DFT results

crystal  symmetry  case  method  remark  surface energy γ [J/m2]
Nb5Fe(100) surface  No. 65  9.1 Å film  DFT (r2SCAN)  doubtful: it includes the strain energy of another functional's geometry  2.21
HfTi3C2N2(11-20) surface  No. 160  6.1 Å film  HSE12  doubtful: it includes the strain energy of another functional's geometry  3.40
TaNb2C3(100) surface  No. 129  4.7 Å film  DFT-PBEsol  -  3.60
PdZrSb2(100) surface  No. 129  4.2 Å film  PET-OMAD-S (machine-learned potential)  -  0.79
Cs3ClBr2  P-3m1  (10-10) surface, 8.7 Å film  DFT-PBEsol  -  0.25
Mg2Rh3In(101) surface  No. 123  11.9 Å film  rev-vdW-DF2  doubtful: it includes the strain energy of another functional's geometry  1.93
Sc2PdGa3(10-10) surface  No. 194  4.6 Å film  DFT-PBEsol  -  1.36
Zr3TiMo2N6(100) surface  No. 12  15.5 Å film  DFT-PBEsol  -  2.03
In2Al3P3As2(100) surface  No. 44  8.1 Å film  hybrid DFT (HSE06)  -  0.75
BaMnPF  P4/nmm  (100) surface, 5.9 Å film  r²SCAN+rVV10  -  0.97
full-Heusler MnCo2Al(110) surface  -  8.0 Å film  DFT (r2SCAN)  doubtful  2.36
WPt3Ni(110) surface  No. 15  8.4 Å film  hybrid DFT (HSE06)  doubtful: it includes the strain energy of another functional's geometry  2.33